Simulation summary

third transition structure of acid hydrolysis by H3O⁺ of the Si-N bond of Si(OH)3-NHSi(NH2)3 (silicon nitride cluster model) in water, 3 further explicit waters, etchant at 1 mol/L, associative path; at this point: Si-N breaks / ωB97M-V/SMD//B3LYP-D4 / Si-N WBO (bond to leaving group) 0.21 / intrinsic atomic orbital (IAO) charge on the Si center 1.89 e / charge of the departing N atom in the intrinsic atomic orbital basis -0.98 e